Simulation summary

According to rev-vdW-DF2//r²SCAN+rVV10, H2 adsorbed on a full inhibitor layer of diethyl sulfide (bound by Et2S → C2H5S* + C2H5*; 2.7 per nm²) on bare W(110) slab (1.48 nm² cell) (remark: r2SCAN+rVV10 missed its lab check on layers' densities and losses; the reference surface relaxed to a lower form) has an energy change on adsorption of the intact molecule (negative if bound) of -0.05 eV.
At the ωB97M-V//r²SCAN+rVV10 level, triisobutylaluminium adsorbed on a full inhibitor layer of (dimethylamino)trimethylsilane (bound by SiMe3(NMe2) + H* → SiC3H9* + C2H7N; 2.8 per nm²), less one molecule per cell, on amorphous SiO₂ surface with an OH density of 4.1 nm⁻² (1.45 nm² cell) (remark: not checked against measurements; one patch of a glass that a learned potential made; the slab has a lower form) shows an energy change on adsorption of the intact molecule (negative if bound) of -1.23 eV.
According to ωB97M-V//r²SCAN+rVV10, (cyclopentadienyl)tris(dimethylamido)hafnium adsorbed on a full inhibitor layer of CF3COOH (bound by CF3COOH + OH* → C2O2F3* + H2O; 4.2 per nm²), less one molecule per cell, on amorphous HfO₂ surface with an OH density of 6.7 nm⁻² (1.19 nm² cell) (remark: not checked against measurements; one patch of a glass that a learned potential made) has an energy change on adsorption of the intact molecule (negative if bound) of -1.02 eV.
At the optB88-vdW//r²SCAN+rVV10 level, Mo(CO)6 adsorbed on a full inhibitor layer of pivalic acid (bound by tBuCOOH → C5H9O2* + ½ H2; 3.9 per nm²) on clean (100) surface of TiN (1.78 nm² cell) (remark: not checked against measurements; its electronic state is in doubt; the reference layer relaxed to a lower form) shows an energy change on adsorption of the intact molecule (negative if bound) of -0.53 eV.